Computed values

| crystal | symmetry | case | theory | remark | ionization potential (IP) [eV] |
|---|---|---|---|---|---|
| PbPdF6 | R-3 | (01-12) surface | r2SCAN | - | 7.90 |
| Sc₂Zr₂O₇(111) surface | C2/m | - | r2SCAN | - | 6.32 |
| MgS | F-43m | (110) surface | r2SCAN | - | 6.59 |
| MgCd2S3 | Cmc21 | (100) surface | r2SCAN+rVV10 | - | 6.66 |
| CsDyCdTe₃(010) surface | Cmcm | - | r2SCAN+rVV10 | 4f levels left out | 2.87 |
| Zn₃Hf₂O₇(100) surface | Cmc2₁ | - | r2SCAN | - | 6.49 |
| chalcopyrite CuGaS₂(110) surface | - | - | r2SCAN | - | 5.49 |
| Li₂SiSe₃(100) surface | Cmc2₁ | - | r2SCAN | - | 5.90 |